At the r2SCAN level, InRhVO6 (space group #4) (remark: the magnetic order is undecided) shows a largest atomic moment of 0.47 μB, a magnetisation of 0.11 T and a lead of parallel spins over the best other order of 0.0 meV per magnetic atom.
According to r2SCAN, Ca3LaMnBi5 (space group #129) has a largest atomic moment of 4.23 μB, a magnetisation of 0.00 T, a size of the spin polarisation at Fermi level of 0.00 % and a lead of parallel spins over the best other order of -103 meV per magnetic atom.
At the r2SCAN level, MnAs2O6 (space group #162) shows a largest atomic moment of 4.30 μB, a magnetisation of 0.00 T and a lead of parallel spins over the best other order of -8 meV per magnetic atom.
According to r2SCAN, MnRhGa (space group P3m1) has a largest atomic moment of 3.80 μB, a magnetisation of 0.00 T, a size of the spin polarisation at Fermi level of 0.00 % and a lead of parallel spins over the best other order of -167 meV per magnetic atom.
According to PBEsol, L10 MnRh (space group P4/mmm) has a largest atomic moment of 2.79 μB, a magnetisation of 0.00 T, a size of the spin polarisation at Fermi level of 0.00 % and a lead of parallel spins over the best other order of -299 meV per magnetic atom. When it is measured, the ordered moment is 2.3 μB (tetragonal CuAu (L1_0) type, for Mn, 77 K, neutron diffraction).
At the r2SCAN+U level, Fe2VO5 (space group #9) shows a largest atomic moment of 3.92 μB, a magnetisation of 0.00 T and a lead of parallel spins over the best other order of -120 meV per magnetic atom.
At the r2SCAN level, V3SnSb2 (space group #11) shows a largest atomic moment of 2.19 μB, a magnetisation of 0.00 T, a size of the spin polarisation at Fermi level of 0.00 % and a lead of parallel spins over the best other order of -130 meV per magnetic atom.
According to r2SCAN, MnFe2Pd (space group P63/mmc) has a largest atomic moment of 3.66 μB, a magnetisation of 0.00 T, a size of the spin polarisation at Fermi level of 0.00 % and a lead of parallel spins over the best other order of -15 meV per magnetic atom.
At the r2SCAN+U level, Y2Ni2O5 (space group #2) shows a largest atomic moment of 1.66 μB, a magnetisation of 0.00 T and a lead of parallel spins over the best other order of -82 meV per magnetic atom.
According to r2SCAN, Cu3O4 (space group Pnnm) has a largest atomic moment of 0.25 μB, a magnetisation of 0.15 T, a size of the spin polarisation at Fermi level of 95 % and a lead of parallel spins over the best other order of 5.4 meV per magnetic atom.
At the r2SCAN+U+rVV10 level, CoSnF4 (space group Pna21) shows a largest atomic moment of 2.62 μB, a magnetisation of 0.00 T and a lead of parallel spins over the best other order of -11 meV per magnetic atom.
According to r2SCAN, Ce2Al7 (space group #74) has a largest atomic moment of 0.81 μB, a magnetisation of 0.00 T, a size of the spin polarisation at Fermi level of 0.00 % and a lead of parallel spins over the best other order of -4 meV per magnetic atom.
According to r2SCAN+U, Al3MoO6 (space group #146) has a largest atomic moment of 1.73 μB, a magnetisation of 0.00 T and a lead of parallel spins over the best other order of -3 meV per magnetic atom.
According to r2SCAN, Co7Ge2 (space group #229) has a largest atomic moment of 2.03 μB, a magnetisation of 1.30 T, a size of the spin polarisation at Fermi level of 43 % and a lead of parallel spins over the best other order of 96 meV per magnetic atom.
According to r2SCAN+U, CoGaNbO6 (space group #33) has a largest atomic moment of 2.99 μB, a magnetisation of 0.00 T and a lead of parallel spins over the best other order of -37 meV per magnetic atom.
At the r2SCANh level, Mn2BO4 (space group #62) shows a largest atomic moment of 4.22 μB, a magnetisation of 0.00 T and a lead of parallel spins over the best other order of -15 meV per magnetic atom.
At the r2SCAN level, La2CoN2 (space group #139) (remark: the magnetic order is undecided) shows a largest atomic moment of 1.50 μB, a magnetisation of 0.00 T, a size of the spin polarisation at Fermi level of 0.00 % and a lead of parallel spins over the best other order of -1 meV per magnetic atom.
According to r2SCAN, Cu2RuO3 (space group #2) has a largest atomic moment of 0.64 μB, a magnetisation of 0.00 T and a lead of parallel spins over the best other order of -6 meV per magnetic atom.
At the r2SCAN level, Ba2GaO3 (space group #1) (remark: the magnetic order is undecided) shows a largest atomic moment of 0.09 μB and a magnetisation of 0.05 T.
According to r2SCAN, LiY (space group #164) has a largest atomic moment of 0.08 μB, a magnetisation of 0.00 T, a size of the spin polarisation at Fermi level of 0.00 % and a lead of parallel spins over the best other order of -9 meV per magnetic atom.
At the r2SCAN level, GaRuO4 (space group #119) shows a largest atomic moment of 1.38 μB, a magnetisation of 0.00 T and a lead of parallel spins over the best other order of -77 meV per magnetic atom.
According to HSE06, MnGa(AsO4)2 (space group #15) has a largest atomic moment of 3.25 μB and a magnetisation of 0.25 T.
According to r2SCAN+rVV10, NbNi3Se5 (space group Pmn21) has a largest atomic moment of 1.01 μB, a magnetisation of 0.00 T and a size of the spin polarisation at Fermi level of 0.00 %.
According to r2SCAN, Co2(CN2)N (space group #115) has a largest atomic moment of 1.97 μB, a magnetisation of 0.00 T, a size of the spin polarisation at Fermi level of 0.00 % and a lead of parallel spins over the best other order of -196 meV per magnetic atom.